Formula	Space group	Theory	Shear elastic modulus [GPa]	Elastic modulus (E) [GPa]
SrZr(BO₃)₂	R3̄	DFT-r2SCAN	48	127
In2Te	R-3m	r2SCAN+rVV10	16	41
GdRhTe	Pnma	DFT-r2SCAN	27	72
stannite Cu2CdSnSe4	I-42m	r2SCAN+rVV10	21	57
Hf₆NiTe₂	P6̄2m	DFT-r2SCAN	70	178
Ba₃Sr₄O₇	R3̄m	DFT-r2SCAN	48	121
Zn2GeSe4	I-4	DFT-r2SCAN	27	67
HgBeTe2	I-42d	DFT-r2SCAN	25	64
Na₂PdP	Cmcm	DFT-PBEsol	18	47
GaAsO₄	P2₁/c	DFT-r2SCAN	131	329
Ag₂CuGeO₄	C2/m	r2SCAN+U	38	105
SmAgO₂	R3̄m	DFT-r2SCAN	27	75
Zr4C3O	C2/m	DFT-r2SCAN	162	392
LaCuTe2	P21/c	DFT-r2SCAN	26	67
Sc5Sb3Te2	Immm	r2SCAN+rVV10	42	106
Zr5ZnSb3	P63/mcm	DFT-r2SCAN	75	187
V₂Si	Pnma	DFT-PBEsol	112	284
CeGeO₄	I4₁/amd	DFT-r2SCAN	56	151
TaVC	P3m1	DFT-r2SCAN	125	322
ordered Hf₀.₂Ti₀.₈Se₂	C2/m	r2SCAN+D4	23	56
LaRh3Ge2	P63/mmc	DFT-r2SCAN	43	117
Ag₂CdGeTe₄	I4̄2m	DFT-r2SCAN	14	38
Gd₃Ir₇B₂	R3̄m	DFT-r2SCAN	84	224
GdMgScO₄	Pnma	DFT-r2SCAN	93	234
Hf₃PbN	Cmcm	DFT-r2SCAN	59	151
Y₄NiAu₃	Pmm2	DFT-r2SCAN	25	69
Ta4NiGa	P4/mcc	DFT-r2SCAN	133	330
Tb₃Ni₁₃B₂	P6/mmm	r2SCAN+rVV10	86	222
YAlC	Cmcm	DFT-r2SCAN	74	181
CaCu₂	Fd3̄m	DFT-r2SCAN	17	48
LaRu₂Al₂B	P4/mmm	DFT-r2SCAN	99	240
NiSn	P6₃/mmc	DFT-r2SCAN	55	143